K<sub>2</sub>BaIrO<sub>5</sub> in Immm, +1% biaxial strain parallel to (001), zero out-of-plane strain
functional: MACE-MPA-0 (machine-learned potential)
strain energy: 1.716 meV/atom
average in-plane normal stress (+ tensile, − compressive): 1.594 GPa

Ca<sub>2</sub>NCl in R-3m, under +3% shear between [1-100] and [11-20]
functional: PBEsol
strain energy: 2.520 meV/atom
shearing stress (τ): 1.449 GPa

PtPd<sub>2</sub>Au in P4/mmm, (001)-plane biaxial strain: +3%
functional: PET-OMat-S (machine-learned potential)
strain energy: 7.693 meV/atom
average in-plane normal stress (+ tensile, − compressive): 2.357 GPa

Pt<sub>3</sub>In<sub>2</sub> in P6<sub>3</sub>/mmc, under +1.8% shear between [0001] and [11-20]
functional: SevenNet-l3i5 (machine-learned potential)
strain energy: 0.523 meV/atom
shearing stress (τ): 0.482 GPa